Simulation summary

Crystal & Symmetry & System & Theory & Formation enthalpy [eV] \\
\hline
Mo₃TiCN₃ & P3m1 & neutral point defect V_N (site 2 of 3), 32-atom cell, chemical potentials of the pure elements & PET-OMAD-S (machine-learned potential) & 2.98 \\
majindeite (Mo₃Mg₂O₈) & - & neutral point defect V_O (next to 1 Mg and 2 Mo), 26-atom cell, chemical potentials of the pure elements & PBEsol & 5.22 \\